harmonic transition-state theory on rev-vdW-DF2 run on CH2CC* → CHCC* + H* on Al/Cu-terminated η2-CuAl(001) (axes b < c < a) (remark: this method missed its lab check on barriers) finished: log10(k_f/s⁻¹) at 200 °C = 1.7, log10(k_f/s⁻¹) at 300 °C = 3.7, log10(k_f/s⁻¹) at 400 °C = 5.2, log10 k_b (s⁻¹ per site, unit coverages) at 300 °C = 7.3
r2SCAN ΔSCF run on amorphous ternary oxide containing gallium and zinc in a mole ratio of 5 to 1, Ga atom (neighbours O at 1.87, 1.88, 1.98, 1.98 and 1.99 Å; nearest metal Ga at 2.73 Å), non-defective cell, melt-quench realization 5 (remark: not checked against measurements; a learned potential made the glass) finished: core-electron binding energy shift ΔCEBE of Ga 2p from the Ga mean in the defect-free film = -0.06 eV